Simulation summary

- Ba4O3 (P-43m), As dopant on an O site, 1 in 12: HSE calculated widest DOS gap near the Fermi level E_F 0.371 eV, calculated gap between the highest occupied and lowest unoccupied levels 0.000 eV
- magnesium tetraboride (MgB4) (Pnma): B3LYP calculated widest DOS gap near the Fermi level E_F 1.236 eV, calculated gap between the highest occupied and lowest unoccupied levels 1.236 eV
- Pb3CdSe3Te (R3m), neutral antisite Te on the Se sublattice (site 1 of 3), 32-atom cell: HSE calculated widest DOS gap near the Fermi level E_F 1.020 eV, calculated gap between the highest occupied and lowest unoccupied levels 1.020 eV
- Zn2PBr (I-42d): HISS calculated widest DOS gap near the Fermi level E_F 3.278 eV, calculated gap between the highest occupied and lowest unoccupied levels 3.278 eV